At the hybrid DFT (HSE06) level, TaTiNb2Zn12 (I4/mmm) (remark: doubtful: it includes the strain energy of another functional's geometry) shows a TaNbZn6–TiNbZn6 mixing energy (P4/mmm endmembers as reference) of -4.093 meV atom⁻¹.